Computed values

polar orthorhombic (Pca21) Hf0.75Zr0.25O2 with Ca on 3.12% of the cation sites and compensating vacancies on 1.56% of the O sites, stress-free, one quasi-random Hf23Zr8CaO63 cell / r2SCAN (remark: not checked against measurements) / polycrystalline bulk modulus in the Hill approximation 212 GPa / Hill shear modulus, GH 108 GPa
RhSi (Pnma, No. 62), Al_i diffusion, b is the shortest and c the longest lattice vector / r2SCAN / q_Bader(Al) at the transition state 2.14 e / magnetic moment of Al at the transition state 0 Bohr magnetons / defect relaxation volume in the saddle-point configuration 17.6 Å^3 / nearest aluminum-rhodium distance at the transition state 2.33 Å / nearest aluminum-silicon distance at the transition state 2.43 Å
ZrC (Fm-3m), Cd on C's site / r2SCAN (remark: not checked against measurements) / defect formation energy of dissolved Cd, carbon chemical potential from diamond, Cd from its bulk 5.18 eV
B-O bond-breaking reaction in wet etching of borosilicate glass (modeled as a B(OH)2-OSi(OH)3 cluster) by aqueous HF2⁻, plus 2 explicit H2O, etchant conc. 1 M, proceeding associatively / ωB97M-V/C-PCM//B3LYP-D4 (remark: this method missed its lab check) / Gibbs free energy barrier at 25 °C (largest rise from the reactants or any preceding minimum) 54.2 kJ mol⁻¹ / log10 of the reaction rate per bond in 1/s from the Eyring equation at 25 °C with 1 M etchant 3.3
pristine ruthenium (0001) substrate, C atom (bonded to H, 2 C and Mo; C-C 1.47 to 1.48 Å, C-Mo 2.23 Å) of intact adsorbed Mo(C6H6)2, adsorption density 0.99 nm⁻² / PBEsol ΔSCF on r²SCAN+rVV10 geometries (remark: not checked against measurements; partly dissociated, with a bond stretched by over 18%; at best metastable, as a reacted form is lower) / core-level C 1s binding-energy shift (relative to C bonded to H, 2 C and Mo in gaseous Mo(C6H6)2, after adding the adsorbate-free surface's work function) -1.06 eV
cubic AlAs, pair made of interstitial hydrogen and arsenic-site carbon (H_i–C_As), charge -2, atom: C with 4 Al at 1.97 to 2.02 Å, part of the defect / HSE06 ΔSCF on r²SCAN geometries (remark: such values missed their lab check; one k-point can split like atoms by about 0.3 eV) / C 1s core-level shift with respect to C_As in the -1 charge state -0.77 eV
rhombohedral LaAlO3 (R-3c, No. 167), lanthanum-site zirconium (Zr_La) / r2SCAN / nearest-neighbor Zr-O distance (charge state +1) 2.24 Å / displacement of Zr from the lattice site in charge state +1 0.31 Å / nearest-neighbor Zr-O distance (charge state 0) 2.25 Å / displacement of Zr from the lattice site in charge state 0 0.59 Å
amorphous In-Ga-Zn-O (In:Ga:Zn = 2:1:3), O atom (bonded to 2 In and 2 Zn at 1.94 to 2.59 Å), melt-quench model no. 5, without defects / r²SCAN with semicore states (remark: such values missed their lab check; a learned potential made the glass) / ¹⁷O quadrupole coupling constant (C_Q) -1.79 MHz
clean TiC(100) surface, ordered monolayer of the carboxylic acid C5H10O2 (R-COOH → RCOO* + ½ H2, R = butyl), 5.36 molecules/nm², 1 per cell / BEEF-vdW on rev-vdW-DF2 geometries (remark: not checked against measurements) / grafting energy per molecule from the vapour onto the ungrafted surface (favourable when negative) -0.89 eV / work function of the unfunctionalized surface 4.64 eV
a single Ga adatom on Pt(111) / transition-state theory on PBEsol with r²SCAN+rVV10's prefactor (remark: the same calculation in r2SCAN+rVV10 missed its lab check on barriers) / k_hop per path along the easiest direction (T = 25 °C) 3.3e+09 s⁻¹ / k_hop per path along the easiest direction (T = 100 °C) 1.3e+10 s⁻¹ / k_hop per path along the easiest direction (T = 250 °C) 5.8e+10 s⁻¹
hydroxylated hexagonal La2O3(0001) (10.0 OH/nm²), surface O atom (bonded to 2 H and 2 La; donating an H bond to F, donating an H bond to O; 0.2 Å above the adsorbate-free surface's top heavy atom) beside intact adsorbed MoF6, adsorption density 0.83 nm⁻² / HSE06 ΔSCF on r²SCAN+rVV10 geometries (remark: its lab check passed, but had no case like this; one of several forms of this termination; the surface is metastable, as it has a lower form; the substrate's O line converged slowly; a bond of the surface opens; a little less sure, as it converged slowly) / O 1s CLS relative to the substrate component 4.45 eV
GaF3 (01-12) facet at its site of sixfold coordination, ligand transfer F* + SiCl2(CH3)2 → Cl* + SiFCl(CH3)2, which hands Cl to a top Ga atom (originally bonded to 6 F), surface unit cell of 2.01 nm² / ωB97M-V//r²SCAN+rVV10 (remark: r2SCAN+rVV10 missed its lab check on barriers; a barrierless path may exist; a lower path may exist; the barrier may be largely the molecule's release from another site; the saddle may be that of another motion) / E(TS) − E(adsorbed state) 0.85 eV / TS energy relative to separated reactants -0.22 eV / reverse barrier from the adsorbed products 1.75 eV / overall barrier including desorption (largest rise from any state to a later one) 1.25 eV
Cl_O in a-InGaZnO4 (cooling rate 270 K/ps), mean of the values at the individual sites / DD-PBE0 (remark: a learned potential made the glass; not checked against measurements) / O vacancy filling energy relative to ½Cl2 (q = 0 empty, q = +1 filled, EF at the CBM, negative if exothermic) -1.59 eV
interstitial F in the Nb(110) subsurface, areal fluorine concentration 1.6 nm⁻², lowest-energy configuration with the atom 2.15–4.3 Å below the surface / rev-vdW-DF2 / F height above the topmost atoms of the clean surface -3.38 Å / nearest-neighbor F–Nb distance 2.09 Å / net Bader charge of F -0.87 e
amorphous In-Zn oxide (In:Zn = 2:1), In atom (bonded to 4 O; 3.70 Å from the defect) at an O vacancy holding two H (charge 0; as two H on metals; the missing O was bonded to 4 In; nearest metals In at 1.7 Å, In at 2.4 Å, In at 2.4 Å, In at 2.8 Å and Zn at 3.7 Å) / r2SCAN (remark: such values missed their lab check, which had only other elements; a learned potential made the glass; includes a lasting rearrangement of the glass) / ¹¹⁵In nuclear quadrupole coupling constant (C_Q) 325 MHz / EFG tensor asymmetry 0.42
hydroxylated monoclinic HfO2(-111), with 2.3 terminal OH and 2.3 bridging OH per nm², surface O atom (bonded to H and Hf, and to Hf of the adsorbate; 0.1 Å above the adsorbate-free surface's top heavy atom) beside the adsorbed product of the step O-HfBr3* + H2O → O-HfBr2(OH)* + HBr (earlier: HfBr4 binds at O-H and loses Br as HBr), coverage 0.76 per nm² / HSE06 ΔSCF on r²SCAN+rVV10 geometries (remark: its lab check passed, but had no case like this; the product may have lower forms) / O 1s CLS relative to the substrate component 1.94 eV